Crystal & Space group & Case & experiment & Theory & Remark & Result \\
\hline
B2 InPd & - & +1.6% axial strain along [110] at fixed cross-section & - & LDA & - & density of states N(E) averaged over approximately E_F ± 0.2 eV 0.358 states/eV per atom; average electron speed at the Fermi level 9.780 10⁵ m/s; strain energy per atom 2.441 meV/atom; longitudinal stress in uniaxial tension (+) or compression (−) 3.013 GPa \\
Ga₂Ru & Fddd & at p = 6 GPa & Ga2Ru (Fddd) at ambient pressure: band gap 0.42 eV & HSE06 & - & computed bandgap energy 0.63 eV \\
SiSn & Amm2 & - & - & rev-vdW-DF2 & - & density of states N(E) averaged over approximately E_F ± 0.2 eV 0.093 states/eV per atom \\
Sn₂TiZr₅ & I4/mmm & - & - & HSE12s & - & V/N 21.6 Å³ per atom \\
2H-MoTe2 & P63/mmc & +2.25% uniaxial strain along [1-100], other dimensions held & unstrained MoTe2 (2H, P63/mmc): band gap 1.0 eV (bulk, indirect) & HSE06 & - & computed bandgap energy 1.09 eV \\
RbKMgH4 & I4mm & - & - & HSE06 & - & computed min. direct gap 4.717 eV \\
AlRu₃Ti₂ & Cmmm & - & - & r2SCAN & - & ρ(300 K) 13.4 μΩ·cm \\
h-Al₂Ti & - & under biaxial strain of -2% in the (100) plane & - & PET-MAD-S 1.6 (machine-learned potential) & without LO-TO splitting & top zone-centre optical mode 372 cm-1 \\
half-Heusler ZnLiAs & - & +1% [110] uniaxial strain & unstrained ZnLiAs (F-43m): band gap 1.5 eV (direct) & M11 & - & computed min. direct gap 5.790 eV \\
Hf₃C₂ & P3̄m1 & - & - & TM & - & formation enthalpy -0.89 eV atom⁻¹ \\
Nb₆TiZr₂ & Fmmm & at p = 3 GPa & - & WC & - & density of states N(E) averaged over approximately E_F ± 0.2 eV 1.572 states/eV per atom \\
AlZr₃C₂ MAX phase & - & - & - & PBEsol & - & V/N 15.6 Å³ per atom \\
Al₆ZrY & P6̄m2 & - & - & PBEsol & - & lowest q = 0 optical phonon frequency ν_opt (minus sign if imaginary) 127.5 cm-1; phonon-limited in-plane resistivity ρ_ab at 300 K 143.7 μΩ·cm; c-axis ρ_e-ph at 300 K 35.38 μΩ·cm; λ 0.271; electronic MFP λ_e (T = 300 K) 11.53 nm \\
In₂Al₂AsBi₃ & R3m & - & - & PET-MAD-S 1.6 (machine-learned potential) & metallic, and in good metals electrons carry most of the heat; the lattice part leaves out scattering by electrons, so may be too high & lowest q = 0 optical phonon frequency ν_opt (minus sign if imaginary) 27.13 cm-1; average lattice thermal conductivity at 300 K 7.433 W m-1 K-1; phonon thermal conductivity perpendicular to the c-axis at 300 K 8.938 W m-1 K-1; phonon thermal conductivity along the c-axis at 300 K 4.423 W m-1 K-1; mean phonon thermal conductivity κ_ph at 300 K, excluding phonon-isotope scattering 7.435 W m-1 K-1 \\
SrCaAl4O8 & F-43m & - & - & rigid-ion Morse (force field) & - & B_0 174 GPa \\
BeNa2I3Br & Cm & on the lattice of BeAg2I3Br & - & PBEsol & - & average distance from each atom to its closest neighbor 2.407 Å; mean bond length between the Na site and its 4 nearest neighbours 2.902 Å \\